DFT results

diamond cubic Si, nickel in an interstitial position (Niᵢ), charge state q = 0 by DFT (r2SCAN) => nearest-neighbor Ni–Si distance (3 Si atoms) 2.29 Å, 4th to 6th shortest Ni–Si interatomic distance 2.36 Å